First-principles data

amorphous SiO₂ surface with an OH density of 4.1 nm⁻², reaction O-H* + (O)2AlCl* → (O)3Al* + HCl (later ligand exchange; following O-H* + AlCl3 → O-AlCl2* + HCl and then O-H* + O-AlCl2* → (O)2AlCl* + HCl; the grafted Al is bonded to two O and one OH of the surface), 1.45 nm² surface cell
functional: HSE06-D3(BJ)//r²SCAN+rVV10
remark: not checked against measurements; one patch of a glass that a learned potential made
reaction energy including product desorption: 1.47 eV
energy of reaction to the separated products, best of the sites examined: 1.39 eV
reaction energy ΔE before by-product desorption, products adsorbed: 1.04 eV
E_des of the gaseous product: 0.43 eV

bare Mo(110), reaction Hhfac → hfac* + H* (by O-H scission; Hhfac = hexafluoroacetylacetone (enol)), 1.12 nm² cell
functional: optB88-vdW//r²SCAN+rVV10
remark: not checked against measurements
E(adsorbed products) − E(separated reactants), with the surface annealed: -4.53 eV

dissociation of adsorbed CH₃C(CH)C(CH₃)CHO into adsorbed CH₃C(C)C(CH₃)CHO and H on Ru(101̄5)
functional: RPBE//rev-vdW-DF2
remark: not checked against measurements
energy of reaction with all species adsorbed separately: -0.75 eV

SiN* decomposition to N* and Si* over the silicon-terminated (111) facet of C54 TiSi₂
functional: rev-vdW-DF2
remark: not checked against measurements; the surface itself rearranges
energy of reaction with all species adsorbed separately: 0.02 eV

the reaction CH3* → CH2* + H* on Al-terminated θ-CuAl2(001)
functional: optB88-vdW//rev-vdW-DF2
remark: not checked against measurements
energy of reaction with all species adsorbed separately: -0.06 eV

W(110) with 3.5 F/nm² on the terrace, etch step *WOF + *F → WOF2(g) (the W is an adatom, and takes F from the terrace), 1.13 nm² surface cell
functional: RPBE//r²SCAN+rVV10
remark: not checked against measurements; a structure isn't fully relaxed; its electronic state is in doubt; the open-shell product is less sure
net reaction energy after product desorption: 3.97 eV
desorption energy (E_des) of the gas-phase product: 3.55 eV

SiHN(CH₃)₂(ads) → SiN(CH₃)₂(ads) + H(ads) on Ni-terminated δ-Ni₂Si(100) (axes b < a < c)
functional: RPBE//rev-vdW-DF2
remark: not checked against measurements
energy of reaction with all species adsorbed separately: 0.18 eV

amorphous TiO₂ surface with an OH density of 4.1 nm⁻², reaction O-H* + HfCl4 → O-HfCl3* + HCl at a full inhibitor layer of bis(dimethylamino)dimethylsilane (bound by SiMe2(NMe2)2 + H* → SiC4H12N* + C2H7N; 2.0 per nm²), less one molecule per cell,, 1.46 nm² supercell
functional: r²SCAN+rVV10
remark: not checked against measurements; one patch of a glass that a learned potential made
overall reaction energy, separated reactants to separated products: -0.82 eV

formation of Ta(HCl)NCl* from Ta(NH)Cl₂* on the N-terminated (101̄1) facet of ε-phase TaN
functional: rev-vdW-DF2
remark: this method puts whole depositions too far uphill
energy of reaction with all species adsorbed separately: 2.32 eV

CH₃N(CH₂)CH₂CH₂N(CH₃)CH₃ ligand loss, Ni(CH₃N(CH₂)CH₂CH₂N(CH₃)CH₃)Cl₂* → NiCl₂* + CH₃N(CH₂)CH₂CH₂N(CH₃)CH₃*, on the Ni/Si-terminated (111) face of NiSi
functional: RPBE//rev-vdW-DF2
remark: this method puts whole depositions too far uphill
energy of reaction with all species adsorbed separately: -0.06 eV

reaction Rh(chd)* + O* → Rh* + cyclo[CH(O)CH2CH2CHCHCH]* on Rh(111), chd: 1,3-cyclohexadiene
functional: r²SCAN+rVV10//rev-vdW-DF2
remark: this method puts whole depositions too far uphill; the slab's lower magnetic state isn't used
energy of reaction with all species adsorbed separately: 0.54 eV

dissociation of adsorbed CH₂CHCHCHCHCH into adsorbed CH₂CHCHCCHCH and H on Cu(111)
functional: r²SCAN+rVV10//rev-vdW-DF2
remark: not checked against measurements
energy of reaction with all species adsorbed separately: 0.35 eV

Si(100) 2×1 with both atoms of every dimer bearing one Cl, etch step (*Ge)SiCl3 + *Ge-Cl → *Ge-*Ge + SiCl4(g) (SiCl4 leaving, with a neighbour's Cl; once the site has reacted with 2 Cl2; Ge in place of three of the site's Si neighbours), 1.18 nm² surface cell
functional: RPBE//r²SCAN+rVV10
remark: r2SCAN+rVV10 missed its lab check on desorption; includes the strain of a crowded layer; other bonds change too
net reaction energy after product desorption: -3.41 eV

reaction Ti(CH3NCH2)(N(CH3)2)* → Ti(N(CH3)2)* + CH3NCH2* on N/Ti-terminated TiN(100)
functional: r²SCAN+rVV10//rev-vdW-DF2
remark: this method puts whole depositions too far uphill
energy of reaction with all species adsorbed separately: 2.29 eV

amorphous HfO2 with 6.7 OH per nm², reaction toluidine → toluidine* (which only swaps a proton with the surface; toluidine = p-toluidine), 1.19 nm² cell
functional: ωB97M-V//r²SCAN+rVV10
remark: not checked against measurements; one patch of a glass that a learned potential made; other bonds change too; the step only swaps a proton, and leaves the molecule whole
energy of the adsorbed products relative to the separated reactants: -1.66 eV

amorphous Si3N4 with 4.3 NH2 and 4.3 NH per nm², reaction N-H* + HfI4 → N-HfI3* + HI, 1.16 nm² cell
functional: r²SCAN+rVV10
remark: not checked against measurements; its edge-sharing tetrahedra may be unusually reactive; one patch of a glass that a learned potential made; other bonds change too; the adsorbed by-product has given its proton to another atom; the slab has a lower form
energy of the adsorbed products relative to the separated reactants: -2.05 eV
product desorption energy: 1.01 eV

CH₂CHCHCH₂* → CH₂CHCHCH* + H* on the Si-terminated tetragonal MoSi₂(112) surface
functional: RPBE//rev-vdW-DF2
remark: not checked against measurements
energy of reaction with all species adsorbed separately: 0.41 eV

PO* dissociation to O* and P* on γ-TiAl(110) with Al termination
functional: rev-vdW-DF2
remark: not checked against measurements
energy of reaction with all species adsorbed separately: -1.97 eV

the reaction CH3N* → CH3* + N* on Si-terminated NiSi2(111)
functional: r²SCAN+rVV10//rev-vdW-DF2
remark: not checked against measurements
energy of reaction with all species adsorbed separately: -0.21 eV

amorphous-phase HfSiO₄, reaction Hf-O + NH3 → Hf-NH2 + H-O of one molecule with one Hf-O bond, one bond selected for low TS and product energies, r = 1.97 Å, CN(attacked Hf) = 6 O, CN(leaving O) = 2 Hf, angle at the leaving atom 107°
functional: r²SCAN+rVV10
remark: this method missed its lab check on reaction energies; a learned potential made the glass; other bonds change too; the search is unsure in glasses with a metal; the attacked bond doesn't fully break
energy of the product minus that of the free molecule plus the empty glass: -1.11 eV

amorphous-phase Zr₂Al₂O₇, reaction Zr-O + H2O → Zr-OH + H-O of one molecule with one Zr-O bond, mean from a sample of 3 typical bonds
functional: r²SCAN+rVV10
remark: this method missed its lab check on reaction energies; a learned potential made the glass; the search is unsure in glasses with a metal; many such bonds gave no path; at some sites the attacked bond doesn't fully break
energy of the product minus that of the free molecule plus the empty glass: 1.44 eV

a-MoO₃ with 4.1 OH/nm² (Mo native oxide model), reaction [C4H9S]* + MoCl5 → Cl* + [C4H9S]MoCl4 at a full inhibitor layer of butanethiol (bound by BuSH + OH* → C4H9S* + H2O; 4.1 per nm²), less one molecule per cell,, 1.46 nm² supercell
functional: optB88-vdW//r²SCAN+rVV10
remark: not checked against measurements; one patch of a glass that a learned potential made; other bonds change too
overall reaction energy, separated reactants to separated products: 0.47 eV

the reaction cyclo[CH2CH2CH2CH2CH]* → cyclo[CH2CH2CH2CHCH]* + H* on Ir(211)
functional: rev-vdW-DF2
remark: not checked against measurements
energy of reaction with all species adsorbed separately: -0.89 eV

hydrogenated amorphous silicon carbonitride (a-SiCN:H, 39 at.% H, Si₃₆N₂₂C₂₈H₅₄ cell), reaction Si-H + H2S → Si-SH + H2 of one molecule with one Si-H bond, search over bonds of this kind, lowest result
functional: rev-vdW-DF2 on r²SCAN+rVV10 geometries
remark: the same calculation in r2SCAN+rVV10 missed its lab check on reaction energies; the glass is a bond-switching model
energy change on reaction (starting from the free gas and the empty glass, by-product lost to the gas phase, negative if energetically favoured): -0.83 eV